DFT results

At the PBEsol+U level, 1T-Li$_{2}$NiO$_{2}$(0001) (9.9 Å slab) shows a largest on-site spin moment of 1.689 μB.
According to MS0, a neutral Tl vacancy in CaTl2O4 (space group Cmcm) (42-atom cell, from the pure elements) (remark: doubtful: it includes the strain energy of another functional's geometry) has a formation enthalpy of 4.74 eV.
At the DD-r²SCANH level, a neutral vacant indium site (site 2 of 2) in CsYIn$_{2}$Br$_{6}$ (space group R3) (simulation box of 30 atoms) shows a calculated highest occupied to lowest unoccupied eigenvalue gap of 2.243 eV, a net μ$_{spin}$ per cell of 1 μB and a largest on-site spin moment of 0.407 μB.
According to DFT-r2SCAN, TaNb$_{2}$Al$_{9}$(100) (space group C2/m) (12.8 Å slab) has a N(E) within ~0.2 eV of E$_{F}$ of 0.597 states/eV per atom.
At the DFT-PBEsol level, InNiRbCl6 (space group P312) (remark: doubtful) shows a hole effective mass (harmonic mean over directions) of 3.595 m_0.
According to DFT-PBEsol, a substitutional strontium impurity at the potassium site in K$_{2}$LiAlH$_{6}$ (space group Fm$\bar{3}$m) (1 out of 8) (remark: doubtful) has a ΔE$_{sub}$ of 0.03 eV.
At the DFT-PBEsol level, HfIr8 (space group I4/mmm) shows a ΔH$_{f}$ of -0.24 eV atom⁻¹.
At the SG4 level, CdZn$_{2}$S$_{3}$(10$\bar{1}$0) (space group P31m) (5.8 Å slab) shows a valence band maximum below the vacuum level of 5.87 eV.
According to SCAN0, ScZn$_{2}$SbO$_{6}$ (space group R3) has a calculated largest E$_{g}$ near the Fermi energy of 5.583 eV and a calculated highest occupied to lowest unoccupied eigenvalue gap of 5.583 eV.
According to DFT-r2SCAN, a substitutional gallium impurity at the zinc site (site 2 of 5) in Ba$_{2}$CuZn$_{7}$ (space group P$\bar{4}$m2) (with 7.14% gallium) has a N(E) within ~0.4 eV of E$_{F}$ of 0.521 states/eV per atom.
According to DFT-HSE06, RuNi$_{2}$Cu$_{2}$(10$\bar{1}$1) (space group R$\bar{3}$m) (6.6 Å slab) (remark: doubtful: it includes the strain energy of another functional's geometry) has a surface energy γ of 2.17 J/m².
At the DSH level, a substitutional gadolinium impurity at the barium site in cubic BaSnO$_{3}$ (with 25% gadolinium) (remark: doubtful) shows a net μ$_{spin}$ per cell of 6.25 μB and a largest on-site spin moment of 6.929 μB.